Simulation summary

At the r2SCAN meta-GGA level, rhombohedral Rh₄Sb₃Te₅ in R3, No. 146 shows a density of 8.71 g/cm³, an energy above competing phases of 15 meV/atom, a cohesive energy of 3.92 eV/atom and a states at Fermi level of 0.38 per eV per atom.
According to r²SCAN+U, the neutral oxygen vacancy (VO) in monoclinic YCoB₅O₁₀ in P2₁/c, No. 14 (O-rich) has a formation energy of 6.01 eV.
According to r²SCAN+U+rVV10, rhombohedral Mn₃WO₆ in R3̄, No. 148 has a formation energy of -2.13 eV/atom.
According to r2SCAN meta-GGA, tetragonal NdZnSbO in P4/nmm, No. 129 has a bulk modulus of 70 GPa.
According to r2SCAN meta-GGA, tetragonal LaNiGeN in P4/nmm, No. 129 (remark: the magnetic order is undecided) has a largest atomic moment of 0.35 μB, a magnetisation of 0.00 T, a size of the spin polarisation at Fermi level of 0.00 % and a lead of parallel spins over the best other order of -3 meV per magnetic atom.
At the r²SCAN, with faces that a learned potential relaxed and DFT didn't level, rhombohedral Ba₂Ta₁₅O₃₂ in R3̄, No. 148 shows a formation energy of a 5 nm particle, from slabs that a learned potential relaxed and DFT didn't of -2.861 eV per atom.
At the PBE0 level, orthorhombic Y₂TiO₅ shows a computed least direct gap of 6.16 eV, a density of 4.76 g/cm³ and an energy above competing phases of -28 meV/atom.
According to r2SCAN meta-GGA, Ca2BiCrO6 in Cmc21 (bands: r2scan) has a width W of the frontier d bands of 0.19 eV, a strongest hopping in the frontier d bands of 0.026 eV and a spread of the frontier d orbitals' levels of 0.05 eV.
As measured, Zr (α (hcp), P63/mmc) has a mean surface energy of 1.9 J/m². According to r²SCAN+rVV10, the (101̄1) surface plane of alpha-zirconium in P6₃/mmc, No. 194 has a surface energy of 1.93 J/m2.
At the RPBE level, the (100) surface of Mn3Co4Ga in I4/mmm shows an adsorption energy of whole N2 in RPBE of -0.69 eV.
At the r2SCAN meta-GGA level, monoclinic Zr₃FeSi₃ in C2/m, No. 12 shows a largest atomic moment of 1.88 μB, a magnetisation of 0.00 T, a size of the spin polarisation at Fermi level of 0.00 % and a lead of parallel spins over the best other order of -40 meV per magnetic atom.
At the r²SCAN+rVV10 level, Zr3Ti2Ga3 in P63/mcm shows a density of 6.49 g/cm³, an energy above competing phases of -9 meV/atom, a cohesive energy of 5.21 eV/atom and a states at Fermi level of 0.63 per eV per atom.
At the r2SCAN meta-GGA level, tetragonal Zr₃As in P4₂/n, No. 86 shows a computed band gap of 0.00 eV.
At the r²SCANh level, cubic Mg₂₄CdZn₇S₃₂ in P4̄3m, No. 215 shows a volume of 22.0 Å³/atom.
According to r2SCAN meta-GGA, the (110) surface plane of tetragonal Y₅Si₄ in P4₁2₁2, No. 92 has a work function of 2.90 eV.
According to r2SCAN meta-GGA, monoclinic Cu₂GaTe₃ in Cc, No. 9 has a formation energy of -0.26 eV/atom.